* LaNdCl6 (P-6): r2SCAN+rVV10 ΔE(VB1–VB2) 0.00 eV
* Li6AsS5At (#1): r2SCAN ΔE(VB1–VB2) 0.00 eV
* AlAuAg2F6 (#12): r2SCAN ΔE(VB1–VB2) 0.12 eV
* Sr3SbP (#62): r2SCAN+rVV10 ΔE(VB1–VB2) 0.01 eV